First-principles data

When a free-standing 2D crystal of Hf2ZrSn3Se12 (hafnium zirconium tin selenide) is calculated with PBE, the density of states within about 0.4 eV of the Fermi level is 0.220 states/eV per atom and the energy of mixing from HfSnSe4 and ZrSnSe4 as such sheets is 0.026 meV/atom.

We ran SevenNet-l3i5 (machine-learned potential) on BaPbTi2O6 in Imm2 and found that its highest zone-centre vibration of the computed cell is 757.1 cm⁻¹.

When orthorhombic TiTa2Si6 (titanium tantalum silicide) in C222 is calculated with MACE-MPA-0 (machine-learned potential), the shear modulus (Hill average) is 149.0 GPa and the Young's modulus (Hill average) is 365.4 GPa.

When neutral V_In in orthorhombic Sc2InAlN4 (scandium indium aluminum nitride) in Pmmm (32-atom supercell, elemental reference states) is calculated with PET-MAD-S 1.6 (machine-learned potential), the formation energy is 4.06 eV.

We ran MACE-MPA-0 (machine-learned potential) on a (100)-oriented surface of orthorhombic Cd2Hg3Se2Te3 in Imm2 (4.5 Å thick film) and found that its surface energy is 0.10 J/m².

We ran PBE on tetragonal VWMo2Si8 (vanadium tungsten molybdenum silicide) in I-4m2 and found that its density of states within about 0.4 eV of the Fermi level is 0.260 states/eV per atom.

When B_C (site 5 of 5) in trigonal C5GeSn6 in P3m1 (site fraction 1/15) is calculated with r2SCAN+rVV10, the lattice constant a is 3.644 Å, the lattice constant c is 18.48 Å, the mean distance from the doped site to its 4 nearest neighbours is 2.222 Å and the change in volume per atom is 0.443 %.

We ran PET-OMat-S (machine-learned potential) on the (100) surface of CeFeCoP2 in I-4m2 (5.6 Å film) and found that its surface energy is 1.68 J/m².